Calculated properties

- Ca₂CuO₂Cl in No. 166: LDA+U theoretical electronic band gap 3.26 eV
- Ti2Pt2GeSi in R3m, -2% biaxial strain in the (0001) plane: optB88-vdW theoretical electronic band gap 0.88 eV